Formula, Space group, System, Method, Fractional coordination loss 1 − ⟨Z⟩/Z_bulk of the ideal cut (neighbors within 3.14 Å) [%], "Proportion of under-coordinated atoms in the unrelaxed, as-cut geometry [%]"
NbSi2, P6_222, "freestanding NW (wire axis ∥ [2-1-10], D = 1.08 nm), 30 atoms per unit cell, composition Nb10Si20", DFT-r2SCAN, 23, 73